First-principles data

compound & space group & case & theory & remark & result & experiment \\
\hline
CuS2 & Pa-3 & - & LDA & - & a-axis length 5.657 angstrom; ρ_calc 4.683 g/cm³; nearest-neighbor distance averaged over all atoms 2.149 angstrom; min. internuclear distance 2.028 angstrom & a = 5.79 Å (pyrite), density 4.24 g/cm³ (pyrite type) \\
GaAl5As6 & Cm & Si_As center (site 2 of 6), 1 out of 18 & HSE & - & calculated maximum bandgap in the neighbourhood of the Fermi energy 1.417 eV; calculated E_LUMO − E_HOMO 0.000 eV; maximum site-projected spin moment 0.080 μ_B & - \\
CaZnSnSe4 & Aem2 & - & PET-MAD-S 1.6 (machine-learned potential) & - & average volume per atom 28.3 Å3/atom & - \\
AuInTe2 & R3m & (11-20) surface, 9.1 Å film & GGA-PBEsol & - & nearest-neighbor distance averaged over all atoms 2.717 angstrom; slab thickness between the outermost nuclei 7.810 angstrom; min. internuclear distance 2.629 angstrom & - \\
A15 V3Si & Pm-3n & v_Si⁰ center, 32-atom simulation cell & GGA-PBEsol & - & mean outward NN displacement Δr around the defect 0.029 angstrom; largest displacement magnitude among host-lattice atoms 0.034 angstrom & - \\
α-PbO2-type GeO2 & - & H_i⁰ center, Ge-rich environment, 24 atoms per supercell & PET-OMAD-S (machine-learned potential) & - & formation enthalpy 0.74 eV & - \\
β-Sn3N4 & - & (10-10) facet, 7.6 Å slab & HSEsol & - & calculated smallest valence-to-conduction band gap at the same k-point 0.866 eV & bulk Sn3N4 (γ, spinel, Fd-3m): band gap 1.55 eV \\
In12P6As3BiSb2 & P1 & - & PET-OMat-S (machine-learned potential) & - & shear sound speed (polycrystalline) 2.158 km/s; Debye temperature derived from elastic moduli 230.6 K & - \\
Ti2SiGe & - & (100)-oriented slab, ca. 7 Å thick, in the ordered crystal's own setting, outermost Ti sites occupied by Pt & LDA & - & near-Fermi-level density of states (DOS, window half-width ≈ 0.2 eV) 0.718 states/eV per atom & - \\
Nb4C3 & R-3m & neutral C vacancy (site 2 of 2), 28-atom cell, Nb-rich & r²SCAN & - & formation enthalpy -0.36 eV & - \\
BN & Fmm2 & two-dimensional crystal, 2L & rev-vdW-DF2 & - & E_vac − E_CBM 1.80 eV & BN (cubic, F-43m): electron affinity -0.3 eV \\
chalcopyrite ZnSiP2 & I-42d & - & r²SCAN & - & average volume per atom 18.9 Å3/atom & - \\
Ga2Al3P5 & Cm & (010) facet, 5.8 Å slab & r²SCAN & - & surface formation energy 1.06 J/m2 & - \\
InAlN2 & R3m & - & HSE06@PBE & - & calculated smallest valence-to-conduction band gap at the same k-point 1.771 eV & Al0.5In0.5N (alloy, wurtzite, P63mc): optical gap 2.56 eV (film, sputtered on sapphire, degenerate n-type 10^20-10^21 cm-3, Burstein-Moss shifted) \\
HfNi2Si2 & I4/mmm & (100) facet, 3.7 Å slab & GGA-PBE & doubtful: it includes the strain energy of another functional's geometry & surface formation energy 2.04 J/m2 & - \\
MgHgI4 & P21/m & neutral I-on-Hg antisite, 24-atom cell & PBE+D3 & doubtful & total spin magnetic moment of the cell 0.997 μ_B & - \\